crystal & space group & case & theory & remark & segregation energy for the most stable site in the planar fault, with negative values meaning binding [eV] & E_seg at the most stable site near the fault, negative for binding [eV] \\
\hline
cubic Ru & Fm-3m & C in an interstitial site at the coherent twin boundary with (111) twin plane & PBEsol on r²SCAN geometries & not checked against measurements & 0.847 & 0.051 \\